Calculated properties

Formula & Space group & Case & Functional & Volume [A^3/atom] \\
\hline
Hf$_3$MoC$_4$ & R$\bar{3}$m, No. 166 & +2.25% biaxial strain parallel to (0001) & PET-MAD-S 1.6 (machine-learned potential) & 12.2 \\